First-principles data

## BaPbO3 (space group Imma)
hybrid DFT (HSE06) results
calculated smallest direct band-gap energy Eg,dir: 0.50 eV

## Li2CuScN2 (space group R-3m)
DFT (PBEsol) results
calculated smallest direct band-gap energy Eg,dir: 1.02 eV

## orthorhombic Al2 Cu1 N4 P1 (space group Pnma)
hybrid DFT (HSE06) results
calculated smallest direct band-gap energy Eg,dir: 4.18 eV

## orthorhombic ordered Sr0.5Ca0.5TiO3 (space group Cmcm)
hybrid DFT (HSE06) results
calculated smallest direct band-gap energy Eg,dir: 3.60 eV
calculated Eg (with SOC): 3.57 eV

## orthorhombic ordered In0.5GaAl0.5O3 (space group Pmma)
DFT (r2SCAN) results
calculated smallest direct band-gap energy Eg,dir: 2.72 eV

## triclinic Ba3YWAs5 (barium yttrium tungsten arsenide) (space group P-1)
hybrid DFT (HSE06) results
calculated smallest direct band-gap energy Eg,dir: 0.98 eV
ρ: 5.64 g/cm^3

## forsterite (Mg2SiO4)
hybrid DFT (HSE06) results
calculated smallest direct band-gap energy Eg,dir: 6.70 eV
ρ: 3.23 g/cm^3
energy relative to competing phases: -31 meV atom⁻¹
lab value: band gap = 8.7 eV (forsterite, 300 K, normal-incidence specular reflectance), density = 3.222 g/cm³ (300 K)

## monoclinic Mg2(CH2O2N)(BO3) (space group P21)
hybrid DFT (HSE06) results
calculated smallest direct band-gap energy Eg,dir: 6.15 eV

## cubic K3TmSb2 (potassium thulium antimonide) (space group Ia-3)
hybrid DFT (HSE06) results
remark: 4f levels left out
calculated smallest direct band-gap energy Eg,dir: 1.99 eV
calculated Eg (with SOC): 1.87 eV

## monoclinic Ge1 Se1 Te1 (space group C2/m)
r2SCAN+rVV10 results
calculated smallest direct band-gap energy Eg,dir: 0.45 eV

## orthorhombic Hg1 O7 Sb2 Sr1 (space group Imma)
hybrid DFT (HSE06) results
calculated smallest direct band-gap energy Eg,dir: 2.97 eV
ρ: 7.45 g/cm^3
energy relative to competing phases: 8 meV atom⁻¹

## tetragonal CsNiO2 (cesium nickel oxide) (space group I-42d)
hybrid DFT (HSE06) results
calculated smallest direct band-gap energy Eg,dir: 3.17 eV
ρ: 5.26 g/cm^3
energy relative to competing phases: 97 meV atom⁻¹

## triclinic Bi2 S5 Si1 (space group P-1)
HSE06+D3 results
calculated smallest direct band-gap energy Eg,dir: 2.58 eV
ρ: 5.27 g/cm^3

## monoclinic ordered Cr2Se0.5S2.5 (space group C2)
hybrid DFT (HSE06) results
calculated smallest direct band-gap energy Eg,dir: 0.82 eV

## CsHgTeO3 (space group R-3m)
hybrid DFT (HSE06) results
calculated smallest direct band-gap energy Eg,dir: 3.92 eV
calculated Eg (with SOC): 3.46 eV

## monoclinic Ca2 Fe1 La1 Nb2 Ni1 O12 Sr1 (space group Cc)
hybrid DFT (HSE06) results
calculated smallest direct band-gap energy Eg,dir: 3.44 eV

## trigonal K4SrCr3O12 (potassium strontium chromium oxide) (space group P-3)
hybrid DFT (HSE06) results
calculated smallest direct band-gap energy Eg,dir: 4.59 eV
ρ: 2.72 g/cm^3
energy relative to competing phases: 0 meV atom⁻¹

## tetragonal F2 N1 Ta1 (space group P4/nmm)
r2SCAN+rVV10 results
calculated smallest direct band-gap energy Eg,dir: 2.22 eV

## hexagonal Ag2 F1 N1 O3 (space group P-6m2)
hybrid DFT (HSE06) results
calculated smallest direct band-gap energy Eg,dir: 1.20 eV

## orthorhombic Pb5TiO8 (lead titanium oxide) (space group Cccm)
hybrid DFT (HSE06) results
calculated smallest direct band-gap energy Eg,dir: 2.56 eV

## tetragonal Ba1 Cd1 Cl1 Sb1 (space group P4/nmm)
hybrid DFT (HSE06) results
calculated smallest direct band-gap energy Eg,dir: 0.41 eV
calculated Eg (with SOC): 0.19 eV

## V2AsSe (space group P-6m2)
DFT (r2SCAN) results
calculated smallest direct band-gap energy Eg,dir: 0.27 eV
calculated Eg (with SOC): 0.21 eV

## Sc2Ge2TeF13 (space group P21/c)
hybrid DFT (HSE06) results
calculated smallest direct band-gap energy Eg,dir: 2.06 eV
calculated Eg (with SOC): 1.71 eV

## orthorhombic In5Al7O18 (indium aluminum oxide) (space group P2221)
hybrid DFT (HSE06) results
calculated smallest direct band-gap energy Eg,dir: 4.46 eV
ρ: 5.56 g/cm^3
energy relative to competing phases: 46 meV atom⁻¹

## trigonal Mo1 O7 Sb1 Y1 (space group P-3)
hybrid DFT (HSE06) results
calculated smallest direct band-gap energy Eg,dir: 3.34 eV

## orthorhombic CrSnF7 (chromium tin fluoride) (space group C2221)
r2SCAN+U+rVV10 results
calculated smallest direct band-gap energy Eg,dir: 3.79 eV

## trigonal H2 Ni16 O17 (space group P-3m1)
r2SCAN+U+rVV10 results
calculated smallest direct band-gap energy Eg,dir: 3.50 eV

## triclinic Co3 O5 Te1 (space group P-1)
r2SCAN+U+rVV10 results
calculated smallest direct band-gap energy Eg,dir: 1.96 eV

## LiF (space group P63/mmc)
hybrid DFT (HSE06) results
calculated smallest direct band-gap energy Eg,dir: 11.53 eV
lab value: LiF (NaCl structure, Fm-3m): band gap = 13.6 eV

## triclinic InReS3 (indium rhenium sulfide) (space group P-1)
r2SCAN+rVV10 results
calculated smallest direct band-gap energy Eg,dir: 1.33 eV

## MgCrS2 (space group C2/c)
hybrid DFT (HSE06) results
calculated smallest direct band-gap energy Eg,dir: 1.79 eV

## cubic Ag4 O3 Se2 (space group P213)
hybrid DFT (HSE06) results
calculated smallest direct band-gap energy Eg,dir: 1.31 eV
ρ: 6.40 g/cm^3
energy relative to competing phases: 12 meV atom⁻¹